DFT results

At the r2SCAN+SOC level, SrCa3Au4P4 (C2/m) shows an excess enthalpy over a mechanical mixture of P63/mmc SrAuP and P63/mmc CaAuP of 5.031 meV atom⁻¹.